We ran r2SCAN on CdRh3Ca2 (space group No. 166) (remark: without LO-TO splitting) and found that its highest-frequency Γ mode without LO–TO splitting is 250 cm⁻¹.

When In5P4Sb (space group Cm) (+3% uniaxial strain along [100]) is calculated with PBEsol, the E_strained − E_unstrained is 6.758 meV/atom and the uniaxial stress σ (positive in tension) is 2.691 GPa.